Computed values

crystal  space group  theory  remark  energy of mixing ΔE_mix (reference states: Ni3B and Co3B, both in space group I-42m) [meV per atom]
CoNi2B  #1  PBEsol  doubtful: the cells may differ in a second way, such as a distortion that only some of them made, so their differences needn't come from the stated change  30.83